Calculated properties

Compound  Symmetry  System  Method  Remark  top zone-centre optical mode [cm-1]
LiNbOsPb  F-43m  on the lattice of LiNbOsSn  MACE-MPA-0+D3(BJ) (machine-learned potential)  without LO-TO splitting  418
PdZnAgCu  P4mm  -  HSE06  doubtful: it relaxed to a cell whose proportions differ from the given one's by over 8%; without LO-TO splitting  196